Calculated properties

AlN, Li_Al-S_N associate, charge +1, spin 1, about Cs symmetry
functional: PBEsol on HSE06 geometries
total spin population on the Al atoms: 0.06 electrons
total spin population on the Li atoms: 0.05 electrons
total spin population on the N atoms: 1.72 electrons
total spin population on the S atoms: 0.16 electrons

sapphire (Al₂O₃), Cl_O-Ge_Al associate, charge -1, spin 1/2, about C1 symmetry
functional: PBEsol on HSE06 geometries
total spin population on the Al atoms: 0.10 electrons
total spin population on the Cl atoms: 0.06 electrons
total spin population on the Ge atoms: 0.50 electrons
total spin population on the O atoms: 0.33 electrons